Computed values

Task: estimate the DFT (r2SCAN) result for orthorhombic Y₄C₂As (No. 63).
Answer: Vzz at the C nucleus 0.36 ×10²¹ V/m², C quadrupolar asymmetry parameter ηQ 0.87, Vzz at the As nucleus -8.45 ×10²¹ V/m², As quadrupolar asymmetry parameter ηQ 0.32, absolute value of eQV_zz/h at the arsenic nucleus 63.5 MHz and position of the highest-frequency peak in the arsenic NQR spectrum 32.3 MHz

Q: What does DFT (r2SCAN) give for tetragonal SrRh₂Ge₂ (No. 139)?
A: The incompressibility is 90 GPa.

Q: What does DFT (r2SCAN) give for tetragonal Sc₅Ni₂Ge (No. 140)?
A: The maximum ρλ over the transport axes is 25.4 ×10⁻¹⁶ Ω m².

Q: What does DFT (r2SCAN) give for monoclinic Ba₂InSn₃ (No. 8)?
A: The Vzz at the In nucleus is 1.86 ×10²¹ V/m², the In quadrupolar asymmetry parameter ηQ is 0.74, the absolute value of eQV_zz/h at the indium nucleus is 34.7 MHz and the position of the highest-frequency peak in the indium NQR spectrum is 5.52 MHz.

Q: What does DFT (r2SCAN) give for tetragonal TiWMn₂ (No. 123)?
A: The Ti 3d PDOS per atom integrated over occupied states is 2.9, the centroid of the occupied Ti 3d PDOS (EF = 0) is -2.09 eV, the W 5d PDOS per atom integrated over occupied states is 4.9, the centroid of the occupied W 5d PDOS (EF = 0) is -3.38 eV, the Mn 3d PDOS per atom integrated over occupied states is 6.0 and the centroid of the occupied Mn 3d PDOS (EF = 0) is -1.97 eV.

Task: estimate the DFT (r2SCAN) result for tetragonal ZnGa₂S₄ (No. 111).
Answer: second-order elastic constant C11 89.1 GPa, second-order elastic constant C12 53.3 GPa, second-order elastic constant C13 39.8 GPa, second-order elastic constant C33 83.3 GPa, second-order elastic constant C44 44.7 GPa and second-order elastic constant C66 58.1 GPa

Task: estimate the DFT (r2SCAN) result for monoclinic ScNb₂C₂ (No. 15).
Answer: reflectivity (450 nm) 42 %, reflectivity (550 nm) 46 %, reflectivity (633 nm) 49 % and reflectivity (650 nm) 50 %

Q: What does DFT (r2SCAN) give for tetragonal TiNiPdAu (No. 119)?
A: The reflectivity (450 nm) is 64 %, the reflectivity (550 nm) is 58 %, the reflectivity (633 nm) is 57 % and the reflectivity (650 nm) is 58 %.